| Compound | Space group | System | Functional | Remark | Result |
|---|---|---|---|---|---|
| monoclinic Cd$_{3}$HgZn$_{2}$TeSe$_{5}$ | Cm | - | DFT-PBEsol | - | mean atomic volume 27.2 A^3/atom |
| LiO2Cl | C2/c | - | MACE-MPA-0 (machine-learned potential) | - | lowest optical phonon frequency at Γ (imaginary shown as negative) 101.0 1/cm |
| cubic intermetallic YNi$_{4}$In | F-43m | - | DFT-HSE06 | - | lowest optical phonon frequency at Γ (imaginary shown as negative) 112.7 1/cm |
| tetragonal intermetallic CoIn$_{2}$ | I4/mcm | - | DFT-HSE06 | doubtful | density of electronic states g(E) within roughly 0.2 eV on either side of the Fermi level 0.439 states/eV per atom |
| tetragonal intermetallic CsNa$_{2}$Au$_{3}$ | P4/mmm | - | DFT-PBEsol | - | heat of formation -0.13 eV atom⁻¹ |
| rhombohedral scandium indium nitride (Sc$_{4}$In$_{3}$N$_{7}$) | R3m | - | DFT-PBEsol | - | Debye temperature from elastic constants 642.9 K |
| orthorhombic scandium indium nitride (Sc$_{2}$InN$_{3}$) | Immm | pressure: 10 GPa | DFT-PBEsol | - | lowest optical phonon frequency at Γ (imaginary shown as negative) 149.3 1/cm; lattice thermal conductivity (κ$_{xx}$ + κ$_{yy}$ + κ$_{zz}$)/3 at room temperature 20.46 W/m·K; lattice thermal conductivity (κ$_{xx}$ + κ$_{yy}$ + κ$_{zz}$)/3 at room temperature with one isotope per element 20.49 W/m·K |
| monoclinic lithium magnesium hafnium selenide (Li$_{2}$MgHfSe$_{4}$) | P2/m | - | DFT-PBEsol | - | hole effective mass m$_{h}$* harmonically averaged over directions 0.399 m₀; shear modulus (VRH average) 31.14 GPa; Hill Young's modulus E$_{H}$ 76.92 GPa; Poisson's ratio (Voigt–Reuss–Hill average) 0.235; isotropic aggregate V$_{P}$ 4.020 km s⁻¹ |